Calculations on a shorted capacitor of tetragonal (P4mm) PbTiO3 (001) between Ag(001) electrodes (16 cation planes thick, ending in TiO2 below and PbO above, fcc Ag strained to fit the film, abrupt single-domain model, polarized toward the top interface) with r2SCAN+rVV10 (remark: not checked against measurements; the electrode is strained by up to 5.0%; sensitive to the k-mesh; a band edge is near the Fermi level in r2SCAN+rVV10, so carriers may spill into the film) yield a D at the film center of 75.0 μC/cm2.